DFT results

[DFT-r2SCAN] Cs2RbLuF6 (Fm-3m): atomic volume = 21.9 A^3/atom
[DFT-r2SCAN] Gd2Ni2Sn (Cmmm), 119Sn Mössbauer spectrum: isomer shift at Sn nuclei (CaSnO3 or SnO2 standard) = 1.89 mm/s, Sn quadrupole splitting = 1.00 mm/s, main component Vzz of the EFG tensor at Sn = -11.4 ×10²¹ V/m², asymmetry parameter η of the Sn EFG tensor = 0.64